Simulation summary

DFT-HSE06 gives triclinic KPb2TiBr8 (P-1) a calculated band gap of 2.51 eV.
DFT-r2SCAN gives Na3Cu3Sb2 (R-3m) a calculated band gap of 0.50 eV.
DFT-r2SCAN predicts that rhombohedral Rb3(B12H12)At (R-3m) has a calculated band gap of 4.74 eV.
DFT-r2SCAN gives Y4Cu3In (Pmm2) a calculated band gap of 0.00 eV.
DFT-r2SCAN gives orthorhombic CsCdScO3 (Cmcm) a calculated band gap of 3.07 eV.
DFT-HSE06 predicts that triclinic C15H8Br2N2 (P-1) has a calculated band gap of 3.25 eV.
r2SCAN+rVV10 gives CuAsF5 (C2/c) a calculated band gap of 1.93 eV.
DFT-r2SCAN predicts that Ni14CuSi (Amm2) has a calculated band gap of 0.00 eV.
DFT-r2SCAN gives monoclinic Ti3Zn2Al4 (C2/m) a calculated band gap of 0.00 eV.
r2SCAN+rVV10 gives monoclinic C6H10N2S2 (C2/c) a calculated band gap of 1.90 eV.
DFT-HSE06 gives tetragonal K6O2IBr (P4/mmm) a calculated band gap of 2.28 eV.
GW (G₀W₀@r2SCAN) predicts that rhombohedral ZnInPS (R3m) has a calculated band gap of 1.85 eV.